optB88-vdW gives Cu1 Rh1 V6 (space group Pm-3, no. 200) a density of electronic states g(E) within roughly 0.4 eV on either side of the Fermi level of 1.090 states/eV per atom.
SCAN+rVV10 predicts that gallium incorporated on the boron sublattice (Ga_B) in B2 Nb3 (space group P4/mbm, no. 127) (1 out of 12) has a density of electronic states g(E) within roughly 0.4 eV on either side of the Fermi level of 0.314 states/eV per atom.
r2SCAN+D3(BJ) gives silicon incorporated on the aluminum sublattice (Si_Al) in Al3 Hf2 W1 (space group R-3m, no. 166) (1 out of 12) a density of electronic states g(E) within roughly 0.4 eV on either side of the Fermi level of 0.543 states/eV per atom.
r²SCAN predicts that a neutral barium monovacancy (V_Ba) in Ag1 Ba1 Ga6 (space group P4/mmm, no. 123) (32 atoms/cell) (remark: doubtful: the average over energy may be far from the value at the Fermi level itself, and can even change the other way) has a density of electronic states g(E) within roughly 0.4 eV on either side of the Fermi level of 0.287 states/eV per atom.
r2SCAN+SOC gives In substituting for Ga in Ta2GaC MAX phase (space group P63/mmc) (1 in 8) a density of electronic states g(E) within roughly 0.4 eV on either side of the Fermi level of 0.346 states/eV per atom.
HISS gives chromium incorporated on the molybdenum sublattice (Cr_Mo) in beta-Mn-type Mo3Al2C (1 out of 12) a density of electronic states g(E) within roughly 0.4 eV on either side of the Fermi level of 0.356 states/eV per atom, a DOS spin polarization near E_F of 3.16 %, a total spin magnetic moment of the cell of 3.192 μ_B and a maximum site-projected spin moment of 2.851 μ_B.
HISS gives tantalum incorporated on the titanium sublattice (Ta_Ti) (next to 12 Co and 4 Ti) in Co8 Nb1 Ti3 (space group Cm, no. 8) (1 out of 9) (remark: doubtful: the cells may differ in a second way, such as a distortion that only some of them made, so their differences needn't come from the stated change) a density of electronic states g(E) within roughly 0.4 eV on either side of the Fermi level of 0.771 states/eV per atom.
HSE gives copper incorporated on the cobalt sublattice (Cu_Co) (site 1 of 2) in Al2 Co2 Ir1 Rh1 Ti2 (space group P-4m2, no. 115) (1 out of 8) a density of electronic states g(E) within roughly 0.4 eV on either side of the Fermi level of 0.266 states/eV per atom, a DOS spin polarization near E_F of 65.89 %, a total spin magnetic moment of the cell of 6.001 μ_B and a maximum site-projected spin moment of 1.580 μ_B.